First-principles data

MgGeP2 (space group I-42d) by Boltzmann equation in r2SCAN => Wigner coherence term as a fraction of the total lattice thermal conductivity at 300 K (r2SCAN, Boltzmann transport) 0.93 %, κL,max/κL,min (r2SCAN, 300 K) 1.15, lattice thermal conductivity along the least conductive direction at 300 K (r2SCAN) 22.57 W/(m K), mean relative phonon linewidth at 300 K (r2SCAN) 0.7 %, mean κ_lat at T = 300 K obtained by solving the phonon Boltzmann equation with r2SCAN force constants 23.66 W/(m K)
baddeleyite-type TaON by rev-vdW-DF2 => theoretical density 10.88 g/cc, formation energy with respect to competing phases -76 meV per atom